Crystal; Space group; System; Theory; Result
SrMgIn3; F222, no. 22; -; PET-OMat-S (machine-learned potential); volume per atom 28.8 A^3/atom
Ta6NbN7; Pm, no. 6; tungsten replacing tantalum (site 2 of 3), 1/12 substitution; PET-MAD-S 1.6 (machine-learned potential); substitution energy 2.25 eV